o-hafnium oxide [Pca2_1], V_{O}–Si_{Hf} complex, charge +1, spin 1/2, on the O site with 4 Hf at a mean 2.18 Å, about C1 symmetry, nucleus: Hf with 6 O at 2.02 to 2.26 Å, with the most spin by PBEsol on HSE06 geometries (remark: the electron may be partly the host's own) -> net spin on the atom (in its Voronoi cell) 0.284 electrons
4H-SiC [P63mc], B on Si's site next to F on C's site, 4H polytype, charge +1, spin 1/2, on the hexagonal site of Si and the quasi-cubic site of C, about C1 symmetry, nucleus: Si with 3 C at 1.84 to 1.85 Å, with the most spin by r²SCAN on HSE06 geometries (remark: this charge is never the stable one) -> net spin on the atom (in its Voronoi cell) 0.419 electrons
c-silicon, Te_{Si}–Au_{Si} complex, charge +1, spin 1, about C3v symmetry, nucleus: Au with 3 Si at 2.40 Å and 1 Te at 2.74 Å, part of the defect and with the most spin by PBEsol on HSE06 geometries (remark: the ground state is unsure) -> net spin on the atom (in its Voronoi cell) 0.297 electrons